| crystal | space group | functional | result |
|---|---|---|---|
| NaSiP | Cmcm | r2SCAN meta-GGA | NN Si–P separation 2.26 Å; NN Na–P separation 2.90 Å |
| C13H9Cl2NO3S | P-1 | r2SCAN+rVV10 shifted to the HSE06 gap | RI (long-wavelength limit) 1.78; optical permittivity ε_opt 3.18; refractive index at 589 nm 1.83; optical birefringence (λ → ∞) 0.243; birefringence Δn at 589 nm 0.276; Abbe number (ν_d) 25 |